Computed values

MgAuF$_6$ in C2/c was studied in r2SCAN, where its magnetization M equals 0.00 μ_B/atom.